Computed values

- ScTiMn$_3$Fe (No. 12): r2SCAN meta-GGA gain of a spin spiral over the lowest collinear order 0.0 meV per magnetic atom, twist of the spin spiral 0 ° per nm, angle from collinear of the spiral's nearest spins that turn 0.00 °, share of a twist's cost that competing couplings take away 5 %
- ZrNb$_2$C$_2$ (No. 71): r2SCAN meta-GGA shear modulus 135 GPa, Young's modulus 332 GPa
- InCr$_2$BS$_6$ (No. 12): r2SCAN+rVV10 density 3.72 g/cm³, energy above competing phases 15 meV/atom, cohesive energy 4.32 eV/atom
- Li$_8$Mn$_3$Si$_4$O$_{15}$ (No. 5): r2SCAN+U shear modulus 49 GPa, Young's modulus 126 GPa
- Ag$_3$NiPd$_6$Se$_8$ (No. 1), (-111) surface plane: r2SCAN meta-GGA surface energy 0.65 J/m2
- CuSc$_2$Te$_2$F$_4$ (No. 123): r2SCAN+rVV10 formation energy -2.56 eV/atom
- MgFeCo$_2$ (No. 166): r2SCAN meta-GGA magnetic moment 1.49 μB/atom
- B$_2$As (No. 12): a learned potential, on a structure that the potential relaxed and DFT didn't volume by a learned potential, on a structure that it relaxed and DFT didn't 12.56 Å³ per atom, formation energy by a learned potential, on a structure that it relaxed and DFT didn't -0.140 eV per atom, energy above rivals by a learned potential, on a structure that it relaxed and DFT didn't 37 meV per atom